DFT results

formula  symmetry  system  method  remark  formation enthalpy [eV]
LiPS₃  C2/m  neutral P on the Li site (P_Li), 30-atom supercell, referenced to the pure elements  GGA-PBE  -  3.58
W₂MoCrN₄  P3̄m1  neutral W vacancy defect (Vac_W), 32-atom supercell, referenced to the pure elements  GGA-PBEsol  doubtful  0.99